{"compound": "strontium calcium nitride (SrCaN12)", "space_group": "No. 22", "method": "SG4", "formation energy [eV/atom]": -0.20}
{"compound": "H2HfTe", "space_group": "No. 160", "method": "DFT-LDA", "formation energy [eV/atom]": -0.69}
{"compound": "beryllium zinc telluride (Be3ZnTe4)", "space_group": "No. 215", "method": "DFT (PBEsol)", "formation energy [eV/atom]": -0.35}
{"compound": "CdPb3S3Se", "space_group": "No. 160", "method": "r2SCAN+rVV10+SOC", "formation energy [eV/atom]": -0.63}